Within HSE, the point defect Ti_In in ordered In₀.₂₅Al₀.₇₅P (space group P4̄3m, No. 215) (alloy with ordered site occupancies) is found to have a nearest-neighbour distance d_NN of Ti (neighbour: P), charge +1 of 2.39 angstrom, a displacement of Ti from the lattice site in charge state +1 of 0.02 angstrom, a nearest-neighbour distance d_NN of Ti (neighbour: P), charge 0 of 2.45 angstrom, a displacement of Ti from the lattice site in charge state 0 of 0.01 angstrom, a nearest-neighbour distance d_NN of Ti (neighbour: P), charge -1 of 2.49 angstrom and a displacement of Ti from the lattice site in charge state -1 of 0.01 angstrom.